monoclinic AgScP2O7 (No. 14), 300 K by r2SCAN meta-GGA -> four phonon percent of heat carrying phonons scattering 18
Ba3Si2P4 (C2/c) by HSE06+SOC -> undoped Seebeck coefficient (third, 600 K) -29 μV/K